DFT results

Within rev-vdW-DF2, trigonal W$_3$S$_2$Se$_2$Te$_2$ [P3m1] (-3% biaxial strain parallel to (0001)) is found to have a strain energy per atom of 28.87 meV atom⁻¹ and a mean in-plane stress σ$_∥$ (positive = tensile) of -7.381 GPa. trigonal Sn$_2$ZrHf$_2$Se$_{10}$ [P$\bar{3}$m1] (+2% biaxial strain parallel to (0001)) was studied in r²SCAN+D3(BJ), where its strain energy per atom equals 8.481 meV atom⁻¹ and its mean in-plane stress σ$_∥$ (positive = tensile) equals 2.607 GPa. tetragonal Bi$_3$Ca$_7$O$_2$ [I4/mmm] (+2.4% biaxial strain parallel to (001)) was studied in r2SCAN (remark: doubtful), where its strain energy per atom equals 5.770 meV atom⁻¹. tetragonal Sn$_3$MgO$_4$ [I4mm] (+3.6% shear, axes [110] and [001]) was studied in SevenNet-0+D3(BJ) (machine-learned potential), where its strain energy per atom equals 0.152 meV atom⁻¹ and its shear stress σ$_s$ equals 0.083 GPa. L12-ordered CuAu$_3$ ((110) in-plane biaxial strain of +2%, no out-of-plane cell relaxation) was studied in PBEsol, where its strain energy per atom equals 12.56 meV atom⁻¹ and its mean in-plane stress σ$_∥$ (positive = tensile) equals 6.297 GPa. monoclinic ZrO2 [P21/c] (-3% uniaxial strain along [001]) was studied in PBEsol, where its strain energy per atom equals 5.546 meV atom⁻¹ and its uniaxial stress (+ tensile, − compressive) equals -4.636 GPa. Within PBEsol, tetragonal NbGaBa$_2$O$_6$ [P4/mmm] (under uniaxial strain of -0.8% in the [100] direction) is found to have a strain energy per atom of 0.661 meV atom⁻¹ and a uniaxial stress (+ tensile, − compressive) of -2.118 GPa. cubic Pt$_7$Co [Fm$\bar{3}$m] (+2% biaxial strain parallel to (001)) was studied in MEAM (force field), where its strain energy per atom equals 7.607 meV atom⁻¹ and its mean in-plane stress σ$_∥$ (positive = tensile) equals 3.910 GPa.